According to r²SCAN+D3(BJ)-ATM, a (100)-oriented orthorhombic TiCu2 surface in Cmcm, no. 63 (7.9 Å slab) has a surface energy per unit area of 2.6 J/m².